Q: What does DFT-HSE06 give for rhombohedral Al5 As2 Ga2 Sb5 in R3m (+2.4% strain along the [0001] axis, no transverse cell relaxation)?
A: The lowest optical phonon frequency at Γ (imaginary shown as negative) is 31.42 1/cm.